Simulation summary

A two-dimensional structure of Ge4SeS3 was studied in LDA, where its enthalpy of mixing from the two-dimensional end members GeSe and GeS of the same structure type equals 5.047 meV/atom.